| Crystal | System | Method | Shortest central atom–ligand distance d(Sn–H) [Å] | Longest center-to-ligand Sn–H distance [Å] | Sn–N interatomic distance [Å] | Smallest ∠(H–Sn–H) [°] | Largest ∠H–Sn–H [°] | Smallest ∠(H–Sn–N) [°] |
|---|---|---|---|---|---|---|---|---|
| gaseous SnH3(hmds)⁻ | doublet, anion of: (bis(trimethylsilyl)amido)trihydridotin | ωB97X-D3(BJ) | 1.743 | 1.849 | 2.327 | 97 | 102 | 93 |